With GLLB-SC, we obtain for Ga2BP3 in P3m1 (remark: doubtful) a mean electron mass of 0.26 m_e. With HSE12s, we obtain for Sr4GeS5 in I4 a mean electron mass of 0.44 m_e. Calculations on NaCuHgSnSSe3 in P1 with hybrid DFT (HSE06) yield a mean electron mass of 0.12 m_e. Calculations on LiInS2 in R-3m with DFT (PBEsol) yield a mean electron mass of 0.46 m_e. With DFT (PBEsol), we obtain for NH4At in Imm2 a mean electron mass of 0.28 m_e. Calculations on B4N2PAs in Pmm2 with r2SCAN+rVV10 (remark: doubtful: the gap is so narrow that the bands may be inverted) yield a mean electron mass of 0.27 m_e. Calculations on CsNa2I3 in P-3m1 with DFT (r2SCAN) yield a mean electron mass of 0.34 m_e. With DFT (r2SCAN), we obtain for Ba2AlTaO6 in Fm-3m a mean electron mass of 0.93 m_e. Calculations on Ag2GaInO4 in P-3m1 with DFT (PBEsol) yield a mean electron mass of 0.30 m_e. Calculations on Ba4PBr5 in Immm with DFT (PBEsol) yield a mean electron mass of 0.49 m_e. With DFT (r2SCAN), we obtain for AgIn3Ga2S4Se4 in P-4 a mean electron mass of 0.18 m_e. Calculations on Cs4H4S2TeSe in Cm with r2SCAN+D3(BJ) yield a mean electron mass of 0.47 m_e. Calculations on HfV2WO10 in P4 with DFT (PBEsol) (remark: doubtful) yield a mean electron mass of 1.01 m_e. Calculations on MgZn5Se4Te2 in P31m with DFT (PBEsol) yield a mean electron mass of 0.12 m_e. Calculations on ordered Hf0.5Ti0.5SnC2 in P3m1 with DFT (PBEsol) yield a mean electron mass of 0.50 m_e. With DFT (LDA), we obtain for ordered KMg0.5Zn0.5F3 in Fm-3m a mean electron mass of 0.51 m_e.